Calculations on Ba2N2Te [C2/m, #12] with r²SCAN+rVV10 yield a mean Bader atomic volume of barium of 27.5 Å3, a mean Bader atomic volume of nitrogen of 16.6 Å3 and a mean Bader atomic volume of tellurium of 49.7 Å3.
With r2SCAN meta-GGA, we obtain for double perovskite BiO6Sr2Y a NN Bi–O separation of 2.10 angstrom, a NN Y–O separation of 2.24 angstrom and a NN Sr–O separation of 2.52 angstrom.
With r²SCAN+rVV10, we obtain for BrLiO3S [C2/m, #12] a magnitude of CQ(S) of 5.49 MHz, a frequency of the uppermost S NQR line of 2.79 MHz, an electric field gradient (EFG) Vzz at bromine nuclei of 77.8 ×10²¹ V/m², a bromine electric field gradient (EFG) asymmetry parameter of 0.03, a magnitude of CQ(Br) of 581 MHz and a frequency of the uppermost Br NQR line of 291 MHz.
With r²SCAN+U shifted to the HSE06 gap, we obtain for AgMnO4P [P-1, #2] an index of refraction at 589 nm for light polarized 15° from the c-axis of 1.83, a refractive index at 589 nm in a direction 36° from the b axis of 1.83 and a principal refractive index at 589 nm (12° from a) of 1.85.
Calculations on Ag4MgZn3 [Pmm2, #25] with r2SCAN meta-GGA yield a reflectance dip wavelength of 470 nm and a dip reflectance of 64 %.
With r2SCAN meta-GGA, we obtain for Rh2InAl [P4/mmm] a plasma frequency of 5.39 eV, a vF,rms of 7.39 ×10⁵ m/s, a ρ·λ of 13.7 ×10⁻¹⁶ Ω m², a plasma frequency along the direction where it is lowest of 5.06 eV, a maximum plasma energy ħω_p of 6.00 eV and a product of bulk resistivity and mean free path (ρ0λ) along the optimal axis of 9.73 ×10⁻¹⁶ Ω m².
With r2SCAN meta-GGA, we obtain for Ca3LaGa2 [Pmc21] (remark: metallic, and in good metals electrons carry most of the heat) a B/G of 1.99, a longitudinal wave velocity of 3.86 km s⁻¹, a transverse sound velocity of 2.12 km s⁻¹, a Debye velocity of 2.36 km s⁻¹, a TD of 227 K and a minimum lattice thermal conductivity κ_min of 0.47 W/mK.
With r2SCAN meta-GGA, we obtain for NbTaTi4 [P-1, #2] a DOS(EF) of 1.29 per eV per atom.
With r2SCAN meta-GGA, we obtain for C2RuU2 [I4/mmm, #139] a DOS(EF) of 0.43 per eV per atom.
With r2SCAN meta-GGA, we obtain for Au2Pd2Ta [C2/m, #12] an elastic shear modulus of 75.6 GPa, a tensile modulus of 202 GPa, a ν of 0.34, a crystal density of 16.3 g cm⁻³, a bulk modulus −V(∂P/∂V) of 205 GPa and a universal anisotropy index (5G_V/GR + KV/KR − 6) of 0.81.
With r2SCAN meta-GGA, we obtain for Ba4Cd3Tl [I4/mmm, #139] a ΔHf of -0.4 eV atom⁻¹.
Calculations on BHf2Ni2Rh4 [I4/mmm, #139] with r2SCAN meta-GGA yield a ρλ product along the least favorable axis of 23.5 ×10⁻¹⁶ Ω m² and a spin polarization of the current of -8 %.
With r2SCAN meta-GGA, we obtain for InMg5Pt6 [Immm, #71] a 5d orbital population per Pt atom (occupied states) of 9.3, an occupied Pt 5d band center relative to the Fermi level of -3.41 eV, a 5s orbital population per In atom (occupied states) of 1.3, an occupied In 5s band center relative to the Fermi level of -6.79 eV, a 5p orbital population per In atom (occupied states) of 2.6 and an occupied In 5p band center relative to the Fermi level of -4.23 eV.
With r2SCAN meta-GGA, we obtain for GaIn2LaPd4 [R-3m, #166] a real part of the relative permittivity at 633 nm of -7.9 and an imaginary dielectric function ε2(633 nm) of 7.8.
Calculations on C12H15N5O5 [P-1, #2] with r²SCAN+rVV10 yield a CBM effective mass of 8.00 m_0.
Calculations on GaIrNb2 [Pmmm, #47] with r2SCAN meta-GGA yield a real part of the relative permittivity at 633 nm of 4.0 and an imaginary dielectric function ε2(633 nm) of 21.
With HSE06 hybrid DFT, we obtain for AuBaBi2Rh [P21/m, #11] a calculated band gap Eg of 0.0 eV.
Calculations on CoMnBr4 [C2/m] with r²SCAN+U+rVV10 yield an E_hull of 5 meV/atom and a crystal density of 4.64 g cm⁻³.
Calculations on Mg2Ni4Si3 [Cmce, #64] with r2SCAN meta-GGA yield an unscreened intraband plasma energy of 3.97 eV, a lowest principal unscreened plasma frequency of 3.52 eV, a lowest volume plasmon energy Ep of 18.89 eV, a Q_LSP (−ε′/ε″) at 633 nm of 0.29, an absorptance averaged over the solar spectrum in the opaque limit of 36 % and a luminous transmittance T_lum for a 10 nm thin film of 28 %.
Calculations on hexagonal Sb2Te with r²SCAN+rVV10 yield a Sb 5s PDOS at EF (states/eV/Sb atom) of 0.003, a Sb 5p PDOS at EF (states/eV/Sb atom) of 0.050, a Te 5s PDOS at EF (states/eV/Te atom) of 0.004 and a Te 5p PDOS at EF (states/eV/Te atom) of 0.034.
Calculations on Ti3VW [P-1] with r2SCAN meta-GGA yield a ρλ product along the least favorable axis of 21.1 ×10⁻¹⁶ Ω m².
With r2SCAN meta-GGA, we obtain for CaRhAl [Pbcm] a DOS(EF) of 0.52 per eV per atom.
With r²SCAN+rVV10, we obtain for Rh2Sb4Sr3 [C2/m, #12] an absorptive part of the interband relative permittivity at 3 eV of 9.3 and an absorptive part of the interband relative permittivity at 5 eV of 6.8.
With r2SCAN meta-GGA, we obtain for La8Rh2Ru [C2/m, #12] a C_abs/V of a small sphere in water (400–700 nm) of 19 μm²/μm³ and a C_abs/V of a small sphere in water (700–1350 nm) of 5.1 μm²/μm³.